First-principles data

Calculations on an O atom (bonded to 2 Ga and 1 Zn; 2.43 Å from the defect) at interstitial H (charge -1; as a hydroxyl; nearest metals Zn at 2.5 Å, Zn at 2.5 Å, Ga at 2.7 Å, In at 2.9 Å and Ga at 3.0 Å) in InGaZnO4 in the amorphous phase with r2SCAN meta-GGA (remark: such values missed their lab check; a learned potential made the glass; it may ionize in a larger cell; metals trap two of the electrons, and in HSE06 such forms are almost never as stable as charge +1) yield a quadrupole coupling C_Q of ¹⁷O of -5.48 MHz and a field-gradient asymmetry η of 0.63.